First-principles data

1. Zr12Sn3RuO32 (R3m): hybrid DFT (HSE06) calculated bandgap 3.26 eV